An O atom (of a hydroxyl; neighbours Ga at 1.90 Å (which has 4 O), Ga at 2.06 Å (5 O); H at 1.002 Å; 1.0 Å from the defect) at an O vacancy holding two H (charge +2; as one H on metal and a hydroxyl; the missing O was bonded to 1 Ga and 2 Zn; nearest metals Ga at 2.1 Å, Zn at 2.2 Å, Zn at 2.5 Å, Zn at 3.3 Å and Ga at 3.9 Å) in low-density a-InGaZnO₄ (ρ = 5.53 g/cm³) was studied in LAK on r2SCAN geometries (remark: such values missed their lab check; a learned potential made the glass; the sign means little, as η is near 1), where its NQCC C_Q for ¹⁷O equals 4.88 MHz and its quadrupolar asymmetry parameter η_Q equals 0.92. An O atom (bonded to 2 In and 2 Zn; 3.31 Å from the defect) at interstitial H (charge -1; as a hydroxyl; nearest metals In at 2.6 Å, Zn at 2.7 Å, In at 2.8 Å, Zn at 2.8 Å and Zn at 2.9 Å) in amorphous InZnO_x (In/Zn = 1/2) was studied in HSE06 on r2SCAN geometries (remark: such values missed their lab check; a learned potential made the glass; metals trap two of the electrons, and in HSE06 such forms are almost never as stable as charge +1; includes a lasting rearrangement of the glass), where its NQCC C_Q for ¹⁷O equals -1.98 MHz. An O atom (bonded to 1 In and 2 Ga at 1.84 to 2.11 Å) in amorphous InGaO_x (In/Ga = 1/1) (non-defective cell, melt-quench realization 1) was studied in LAK on r2SCAN geometries (remark: such values missed their lab check; a learned potential made the glass), where its NQCC C_Q for ¹⁷O equals 4.81 MHz. An O atom (bonded to 2 In and 2 Zn; 3.61 Å from the defect) at interstitial H (charge -1; as a hydroxyl; nearest metals Zn at 2.5 Å, Ga at 2.5 Å, In at 2.8 Å, Zn at 2.8 Å and In at 3.0 Å) in amorphous mixed oxide of indium, gallium and zinc in the atomic proportions 2:2:1 was studied in LAK on r2SCAN geometries (remark: such values missed their lab check; a learned potential made the glass; metals trap two of the electrons, and in HSE06 such forms are almost never as stable as charge +1), where its NQCC C_Q for ¹⁷O equals 1.65 MHz.